Crystal; Symmetry; System; Theory; Remark; Result
ordered Mg0.25Cd0.5Hg0.25S; I-42m, tetragonal; ε_[100] = +0.8%, uniaxial; vdW-DF3-opt2; -; "hole effective mass (harmonic mean over directions) 0.363 m_0; elastic strain energy 0.125 meV per atom; uniaxial stress σ (positive in tension) 0.207 GPa"
C6Al2Cl10N2S4; P-1; at 2 GPa; HSE06+D3(BJ); doubtful; hole effective mass (harmonic mean over directions) 4.072 m_0
InGaS3; R3m; -; r²SCAN+D3(BJ); doubtful; hole effective mass (harmonic mean over directions) 0.799 m_0
strontium bismuth tantalum oxide (Sr2BiTaO6); Fm-3m, cubic; -; MGGAC; -; hole effective mass (harmonic mean over directions) 0.356 m_0
CH6BF4N3; R3m, rhombohedral; -; HSE06+D3; doubtful; hole effective mass (harmonic mean over directions) 3.909 m_0
Ta2NbSbO10; Pm, monoclinic; +4.5% biaxial (010) strain at constant perpendicular cell length; rev-vdW-DF2; doubtful; hole effective mass (harmonic mean over directions) 5.436 m_0
Sr4PbO5; I4/mmm; -; DFT-r2SCAN; -; hole effective mass (harmonic mean over directions) 0.290 m_0
sodium trichloride; R-3m, rhombohedral; -; MS1; doubtful; hole effective mass (harmonic mean over directions) 2.483 m_0
ordered Hg0.375Mg0.625S0.875Se0.125; P3m1, trigonal; +1% (0001) biaxial strain; DFT-r2SCAN; -; "hole effective mass (harmonic mean over directions) 0.442 m_0; elastic strain energy 1.416 meV per atom; average in-plane normal stress (+ tensile, − compressive) 0.950 GPa"
BaMgAg2P2O8; P-3, trigonal; -; DFT-PBEsol; doubtful; hole effective mass (harmonic mean over directions) 1.647 m_0
TiGeO4; I-4, tetragonal; -0.75% (001) biaxial strain; DFT-HSE06; doubtful; hole effective mass (harmonic mean over directions) 3.029 m_0
C6H4BrNO; P21, monoclinic; -; rVV10; doubtful; hole effective mass (harmonic mean over directions) 2.776 m_0